{"formula": "B20 PtAl", "sg": "P213, No. 198", "case": "DFT-r2SCAN optimised crystal structure", "xc": "DFT-PBEsol", "areal ballistic conductance for transport normal to the (001) plane [×10¹⁵ S/m²]": 0.209, "areal ballistic conductance for transport normal to the (110) plane [×10¹⁵ S/m²]": 0.203, "areal ballistic conductance for transport normal to the (111) plane [×10¹⁵ S/m²]": 0.209}
{"formula": "S substituting for Al at the Σ3 (112)[1-10] symmetric tilt grain boundary in IrAl with the CsCl structure", "case": "one segregated atom for every 0.88 nm² of boundary", "xc": "DFT-r2SCAN", "remark": "not checked against measurements", "solute segregation energy to the energetically preferred site from a substitutional site in bulk IrAl (negative if bound) [eV]": -1.79}